First-principles data

Crystal & Symmetry & Method & Result \\
\hline
Ag$_{2}$HgSnSe$_{4}$ & Pmn2$_{1}$ & r²SCAN+rVV10 & V$_{zz}$ at the Hg nucleus 7.38 ×10²¹ V/m²; (V$_{xx}$ − V$_{yy}$)/V$_{zz}$ at the Hg site 0.84; magnitude of e²qQ/h at the Hg site 69.1 MHz; max. NQR freq. (Hg) 38.4 MHz \\
CaLaAuTe$_{3}$ & C2/m & r²SCAN+rVV10 & V$_{zz}$ at the Au nucleus 9.45 ×10²¹ V/m²; (V$_{xx}$ − V$_{yy}$)/V$_{zz}$ at the Au site 0.89; magnitude of e²qQ/h at the Au site 125 MHz; max. NQR freq. (Au) 70.2 MHz \\
HfRhIr & P63/mmc & r²SCAN & V$_{zz}$ at the Ir nucleus -8.66 ×10²¹ V/m²; (V$_{xx}$ − V$_{yy}$)/V$_{zz}$ at the Ir site 0.00; magnitude of e²qQ/h at the Ir site 171 MHz; max. NQR freq. (Ir) 85.4 MHz \\
TiFeNiIr & Pmmm & r²SCAN & V$_{zz}$ at the Ir nucleus -13.3 ×10²¹ V/m²; (V$_{xx}$ − V$_{yy}$)/V$_{zz}$ at the Ir site 0.13 \\
NbIr$_{2}$Zn & I4/mmm & r²SCAN & V$_{zz}$ at the Ir nucleus 10.4 ×10²¹ V/m²; (V$_{xx}$ − V$_{yy}$)/V$_{zz}$ at the Ir site 0.00 \\
Mg$_{4}$RhPtIn$_{2}$ & P-6m2 & r²SCAN & V$_{zz}$ at the Pt nucleus 2.47 ×10²¹ V/m²; (V$_{xx}$ − V$_{yy}$)/V$_{zz}$ at the Pt site 0.00 \\
Hg$_{2}$PaCl$_{5}$ & I4/mmm & r²SCAN+rVV10 & V$_{zz}$ at the Hg nucleus -38.5 ×10²¹ V/m²; (V$_{xx}$ − V$_{yy}$)/V$_{zz}$ at the Hg site 0.00; magnitude of e²qQ/h at the Hg site 360 MHz; max. NQR freq. (Hg) 180 MHz \\
BaLaAuTe$_{3}$ & Pnma & r²SCAN+rVV10 & V$_{zz}$ at the Au nucleus -6.21 ×10²¹ V/m²; (V$_{xx}$ − V$_{yy}$)/V$_{zz}$ at the Au site 0.51; magnitude of e²qQ/h at the Au site 82.1 MHz; max. NQR freq. (Au) 42.8 MHz \\